Calculated properties

Pd3O4 (Cmmm) | RPA@r²SCAN | heat of formation: -0.21 eV atom⁻¹
cubic dimagnesium germanide | PET-OMAD-S (machine-learned potential) | volume: 21.4 Å3/atom